Calculated properties

Q: What does r2SCAN meta-GGA give for a Zn atom (bonded to 4 O; 3.74 Å from the defect) at an O vacancy holding two H (charge +2; as one H on metal and a hydroxyl; the missing O was bonded to 3 In and 1 Zn; nearest metals In at 2.1 Å, In at 2.1 Å, In at 2.6 Å, Zn at 2.7 Å and Ga at 3.2 Å) in amorphous InGaZnO4 (cooled at 3 K/ps) (remark: such values missed their lab check; a learned potential made the glass)?
A: The zinc-67 quadrupolar coupling C_Q is -25.4 MHz and the quadrupole asymmetry parameter η is 0.56.

Task: estimate the HSE06 on r2SCAN geometries (VASP) result for N substituting for P at an intrinsic stacking fault (ISF) on (111) in InP (indium phosphide) (space group F4̄3m, no. 216) (net charge 0, measured from its energy on the bulk site) (remark: not checked against measurements).
Answer: site energy E_site in hexagonal (ABA) stacking at a distance of 0.4 Å from the central plane of the fault in the anion-face direction -0.007 eV and site energy at 3.0 Å from the fault center toward the cation face (hexagonal stacking) -0.013 eV

Q: What does r2SCAN meta-GGA give for a Ga atom (bonded to 4 O; to 5 O without the defect; 3.82 Å from the defect) at an O vacancy (charge +2; the missing O was bonded to 3 Ga; nearest metals Ga at 1.8 Å, Ga at 2.1 Å, Ga at 2.3 Å, In at 2.8 Å and Ga at 3.3 Å) in amorphous In-Ga-Zn oxide (In:Ga:Zn = 1:4:1) (remark: such values missed their lab check; a learned potential made the glass; includes a lasting rearrangement of the glass)?
A: The gallium-71 quadrupolar coupling C_Q is -14.0 MHz and the quadrupole asymmetry parameter η is 0.58.

Task: estimate the r2SCAN meta-GGA result for the B interstitial (Bᵢ) in Pt (platinum) (space group Fm3̄m, no. 225) (in 1 bar B₂H₆ + 1 bar H₂, provided no compound precipitates) (remark: this method missed its lab check on heats of solution; run without spin, though r2SCAN would give the crystal moments; beyond the dilute limit, so only a formal value).
Answer: common logarithm of the equilibrium B-to-host atom ratio in solid solution at 100 °C 10.7, common logarithm of the equilibrium B-to-host atom ratio in solid solution at 400 °C 8.2 and common logarithm of the equilibrium B-to-host atom ratio in solid solution at 800 °C 7.2

Task: estimate the HSE06 hybrid DFT result for a Si dangling bond (backed by two Ge and one Si) near the interface of HfO2/SiO2 on Si0.75Ge0.25(001) strained to Si (0.6 Å into the Si0.75Ge0.25 from interface 4, the lower (001) face of Si0.75Ge0.25 against SiO2, total charge 0, reaction: Si• + HCl → Si-Cl + H) (remark: one path at one site in one model; the released atom ends up bonded, not free; not checked against measurements).
Answer: energy difference between final and initial states, E_f − Ei -0.34 eV

Task: estimate the rev-vdW-DF2 result for CH₃O on CoSi(100) with mixed Co/Si termination (A = 1.17 nm²) (remark: not checked against measurements; the surface itself rearranges; at best metastable in rev-vdW-DF2).
Answer: average formation energy ΔE_form per adsorbed species at 8.5 adsorbates/nm², with gaseous CH₄, H₂O and H₂ as references 0.46 eV, average formation energy ΔE_form per adsorbed species at 10.2 adsorbates/nm², with gaseous CH₄, H₂O and H₂ as references 0.71 eV and average formation energy ΔE_form per adsorbed species at 11.1 adsorbates/nm², with gaseous CH₄, H₂O and H₂ as references 0.87 eV

Task: estimate the PBEsol + Boltzmann transport with a constant mean free path result for KAu₄Sn₂ (space group I4̄c2, no. 120) (at the r2SCAN equilibrium geometry) (remark: the same calculation in r2SCAN missed its lab check).
Answer: normal Hall coefficient at 295 K (low field along a, negative for n-type conduction) -3.62 ×10⁻¹⁰ m³/C, RH (ordinary, B → 0, B ∥ c, T = 295 K, negative if electron-like) 9.98 ×10⁻¹⁰ m³/C and 295 K ordinary Hall coeff. (low field, avg. over directions, − for electrons, + for holes) 0.916 ×10⁻¹⁰ m³/C

Q: What does r2SCAN meta-GGA give for interstitial H in non-crystalline In-Zn oxide of metal ratio In:Zn = 1:5 (defect charge state -1, H environment: 3 bonded Zn (1.65, 1.72, 2.11 Å), nearest O (2.50 Å)) (remark: a learned potential made the glass; this method's wavenumbers just missed their lab check)?
A: The highest harmonic wavenumber of H is 1668 1/cm and the Bader charge of the hydrogen atom is -0.47 e.